compound	space group	system	functional	remark	electron band mass [m0]
ScSeCl	Pmmn, No. 59	2D sheet, 3 ML	r2SCAN+D3(BJ)	-	3.03
ScIn2N3	P3m1, No. 156	-	AM05	-	0.14
ordered ZrS0.5Se1.5	Pmn2_1, No. 31	-	r2SCAN+rVV10	-	0.63
Cs2SeF4Cl2	I4/m, No. 87	-	MGGAC	doubtful	2.40
CdPbO3	R-3	-	mBEEF	-	0.12
BaHfAs2O8	C2/m, No. 12	-	mBEEF	doubtful	0.90
In2CrAlO6	R3, No. 146	-	OFR2	-	0.33
Ag2In2GeO6	C2/m, No. 12	-	PBEsol	-	0.40
BaSrPtO3	C2/m, No. 12	-	r²SCAN	doubtful	0.41
SnTeS4	Pmn2_1, No. 31	-	TASK	doubtful	0.50
Na4InRh3Se8	R-3m	-	r²SCAN	-	0.34
Cd3MgS3Se	Pmm2, No. 25	-	r²SCAN	-	0.18